Simulation summary

Calculations on fluorite cadmium fluoride (Fm-3m) with DFT-r2SCAN yield a theoretical band gap of 3.79 eV. When it is measured, the band gap is 8.0 eV (approximate).
With DFT-r2SCAN, we obtain for Sr2ZnAsN (P21/m) a mass density of 4.84 g/cm3, a signed distance to the hull of all other phases (positive above) of -58 meV/atom and an E_coh of 3.54 eV/atom.
Calculations on Sr3ThFe4Sn12 (Pm-3n) (double counting: fixed, bands: pbesol, kelvin: 600) with PBEsol+DMFT at 600 K with a fixed double counting, paramagnetic yield an energy gap from paramagnetic DMFT of 0.0 eV, a DFT+DMFT mass enhancement factor of 2.03, a DMFT electronic specific heat coefficient per formula unit of 53.5 mJ/(mol K²), a max. long-lived local moment m_z (DMFT, PM phase) of 1.07 Bohr magnetons and a largest instantaneous local magnetic moment along one axis from DMFT of 2.00 Bohr magnetons.
Calculations on the Fe6Si2B(11-20) surface (P-62m) with DFT-r2SCAN yield a surface formation energy of 2.37 J/m2.